First-principles data

Calculations on NiAs-type palladium antimonide with WC yield a DOS near E_F (about ±0.2 eV) of 0.461 states/eV per atom and a ⟨v_F⟩ of 7.600 10⁵ m/s.